Calculated properties

With r²SCAN+rVV10 with HSE06 band edges, we obtain for a Hg vacancy defect in orthorhombic MgHg2S3 (Imm2, no. 44) (remark: further charges may be stable) an E(4+/2+) - E_VBM of 0.20 eV, an E_CBM - E(4+/2+) of 1.34 eV, an E(2+/0) - E_VBM of 0.53 eV, an E_CBM - E(2+/0) of 1.01 eV, an E(0/2-) - E_VBM of 0.76 eV and an E_CBM - E(0/2-) of 0.77 eV. With DFT-HSE06, we obtain for a S-on-Mo antisite in orthorhombic WMoS4 (Amm2, no. 38) an E(0/-) - E_VBM of 0.80 eV, an E_CBM - E(0/-) of 0.73 eV, an E(-/2-) - E_VBM of 1.43 eV and an E_CBM - E(-/2-) of 0.10 eV.